LaBrCl₂ in Pm, under uniaxial strain of -1.5% in the [100] direction
functional: SevenNet-0 (machine-learned potential)
strain energy: 0.539 meV per atom
applied uniaxial stress (σ > 0 for tension): -0.398 GPa

wurtzite GaN in P63mc
functional: r2SCAN+D3(BJ)
εs: 9.8
experiment: static permittivity = 8.9 (wurtzite, 298 K)

MoReSe4 in P-6m2
functional: DFT-r2SCAN
DOS near EF (about ±0.2 eV): 0.550 states/eV per atom

GeSi2O6 in C2, on the lattice of SnSi2O6
functional: DFT-PBE
bulk modulus K: 26 GPa